Computed values

Compound  System  Functional  Remark  Lower bound on the uptake rate on Rh(111) relative to that on SiO2 at 150 °C, as log10  Lower bound on the uptake rate on Rh(111) relative to that on SiO2 at 250 °C, as log10  Lower bound on the uptake rate on Rh(111) relative to that on SiO2 at 350 °C, as log10  Upper bound on log10 of the uptake-rate ratio, Rh(111) to SiO2, at 150 °C  Upper bound on log10 of the uptake-rate ratio, Rh(111) to SiO2, at 250 °C  Upper bound on log10 of the uptake-rate ratio, Rh(111) to SiO2, at 350 °C
bare rhodium(111) versus amorphous SiO2, OH coverage 4.1 nm⁻²  initial uptake of RuO4 with no inhibitor, at 10 Pa precursor  transition-state theory on r2SCAN+rVV10 (no better than guessing on published processes)  this method missed its lab check on sticking probabilities; first steps on ideal surfaces, not a film's selectivity; one patch of a glass that a learned potential made; the limits are for a further step that takes 1 s or no time; the slab has a lower form; this approach missed its lab check on selectivity; uptake on Rh(111) may be too high  11.3  10.0  9.1  23.4  22.0  21.1